DFT results

interstitial C at the (211) twin boundary in θ-CuAl2, 1.36 solute atoms per nm² by RPBE (remark: not checked against measurements; may include another fault beside the boundary) → segregation energy relative to the equivalent site in bulk CuAl2 (negative if bound), most stable site -0.14 eV